Computed values

With DFT-r2SCAN, we obtain for Be2SiO4 in I-42d (temperature: 1000) a lattice thermal conductivity along [001] at 1000 K obtained by solving the BTE with r2SCAN force constants of 18.25 W m⁻¹ K⁻¹.